DFT results

r²SCAN+U+rVV10 run on KMnRhCl6 [P312] finished: Vzz at the K nucleus = -1.40 ×10²¹ V/m², K-site field-gradient asymmetry parameter = 0.00, magnitude of CQ(K) = 2.05 MHz, highest K NQR frequency = 1.02 MHz, Vzz at the Mn nucleus = 1.16 ×10²¹ V/m², Mn-site field-gradient asymmetry parameter = 0.00
DFT-r2SCAN run on RhPdIn2 [P4/mmm, tetragonal] finished: Vzz at the Rh nucleus = 1.69 ×10²¹ V/m², Rh-site field-gradient asymmetry parameter = 0.00, Vzz at the Pd nucleus = 1.31 ×10²¹ V/m², Pd-site field-gradient asymmetry parameter = 0.00, magnitude of CQ(Pd) = 20.9 MHz, highest Pd NQR frequency = 6.27 MHz